orthorhombic InMg2AgS4 [No. 31]
functional: DD-RSH-CAM with spin-orbit coupling
calculated DD-RSH-CAM Eg(min. direct) − Eg(fundamental): 0.00 eV

orthorhombic NbBiO4 [No. 52]
functional: DD-RSH-CAM with spin-orbit coupling
calculated DD-RSH-CAM Eg(min. direct) − Eg(fundamental): 0.04 eV

pyrite-type MgSe2
functional: DD-RSH-CAM with spin-orbit coupling
calculated DD-RSH-CAM Eg(min. direct) − Eg(fundamental): 0.22 eV

Lu2ZrO5 [C2/c]
functional: DD-RSH-CAM with spin-orbit coupling
calculated DD-RSH-CAM Eg(min. direct) − Eg(fundamental): 0.09 eV

PbSe [Cmcm]
functional: DD-RSH-CAM with spin-orbit coupling
calculated DD-RSH-CAM Eg(min. direct) − Eg(fundamental): 0.00 eV

orthorhombic ZnCd2Se2S [No. 36]
functional: DD-RSH-CAM with spin-orbit coupling
calculated DD-RSH-CAM Eg(min. direct) − Eg(fundamental): 0.00 eV

tetragonal ZrMgN2 [No. 141]
functional: DD-RSH-CAM with spin-orbit coupling
calculated DD-RSH-CAM Eg(min. direct) − Eg(fundamental): 0.00 eV

tetragonal GaMg2AgTe4 [No. 121]
functional: DD-RSH-CAM with spin-orbit coupling
calculated DD-RSH-CAM Eg(min. direct) − Eg(fundamental): 0.00 eV